Within r2SCAN+U, KBe2MoF8 (R-3) is found to have an other spins edge below the valence band top of 1.79 eV and an other spins edge above the conduction band bottom of 0.16 eV.